Calculated properties

HSE06 hybrid DFT predicts that phosphorus on the tellurium site (P<sub>Te</sub>) (next to 2 Cd and 2 Zn) in Zn<sub>2</sub>CdSeTe<sub>2</sub> [Cm, No. 8] (on 1 of 12 sublattice sites) (remark: doubtful: it includes the strain energy of another functional's geometry) has a substitution energy E<sub>sub</sub> of 1.82 eV. r2SCAN meta-GGA predicts that strontium on the barium site (Sr<sub>Ba</sub>) (site 2 of 2) in GaBaGe [P6<sub>3</sub>/mmc, No. 194] (on 1 of 12 sublattice sites) has a substitution energy E<sub>sub</sub> of 0.12 eV. PET-MAD-S 1.6 (machine-learned potential) gives scandium on the gold site (Sc<sub>Au</sub>) in A15 AuNb<sub>3</sub> (on 1 of 8 sublattice sites) a substitution energy E<sub>sub</sub> of 0.85 eV. BLYP predicts that antimony on the germanium site (Sb<sub>Ge</sub>) (site 2 of 3) in SnGe<sub>3</sub>Si<sub>10</sub> [R3m, No. 160] (on 1 of 9 sublattice sites) (remark: doubtful: it includes the strain energy of another functional's geometry) has a substitution energy E<sub>sub</sub> of 1.25 eV. r2SCAN meta-GGA predicts that Au substituting for Ni (site 4 of 4) in RhCoNi4Al6 [Pmm2] (1 in 8) has a substitution energy E<sub>sub</sub> of 1.14 eV. r2SCAN+rVV10 gives germanium on the gallium site (Ge<sub>Ga</sub>) in GaIrV<sub>6</sub> [Pm-3, No. 200] (on 1 of 4 sublattice sites) a substitution energy E<sub>sub</sub> of -0.41 eV. HSE06 hybrid DFT gives iridium on the magnesium site (Ir<sub>Mg</sub>) in pyrite-type magnesium peroxide (on 1 of 8 sublattice sites) (remark: doubtful: it includes the strain energy of another functional's geometry) a substitution energy E<sub>sub</sub> of 7.63 eV. DFT-LDA gives tin on the gallium site (Sn<sub>Ga</sub>) in GaTa<sub>2</sub>C MAX phase [P6<sub>3</sub>/mmc, No. 194] (on 1 of 8 sublattice sites) (remark: doubtful: it includes the strain energy of another functional's geometry) a substitution energy E<sub>sub</sub> of 0.63 eV. mBEEF predicts that arsenic on the selenium site (As<sub>Se</sub>) in ZnCdSSe [Pmn2<sub>1</sub>, No. 31] (on 1 of 8 sublattice sites) (remark: doubtful: it includes the strain energy of another functional's geometry) has a substitution energy E<sub>sub</sub> of 2.34 eV. r2SCAN+rVV10 predicts that tungsten on the palladium site (W<sub>Pd</sub>) in Pd<sub>2</sub>Ta [Immm, No. 71] (on 1 of 18 sublattice sites) (remark: doubtful: it includes the strain energy of another functional's geometry) has a substitution energy E<sub>sub</sub> of 2.38 eV. HSE06 hybrid DFT predicts that Sn substituting for Mo in A15 Mo3Ge [Pm-3n] (1 in 24) (remark: doubtful: it includes the strain energy of another functional's geometry) has a substitution energy E<sub>sub</sub> of 3.06 eV. PET-MAD-S 1.6 (machine-learned potential) gives gallium on the boron site (Ga<sub>B</sub>) in Nb<sub>5</sub>BSi<sub>3</sub> [P6<sub>3</sub>/mcm, No. 193] (on 1 of 4 sublattice sites) a substitution energy E<sub>sub</sub> of 1.80 eV.